Calculated properties

Compound  Space group  System  Theory  Defect formation energy [eV]
SnSi4Ge5  Cm  neutral Si vacancy (V_{Si}) (site 2 of 4), 30-atom cell, from the pure elements  PET-OMat-S (machine-learned potential)  2.50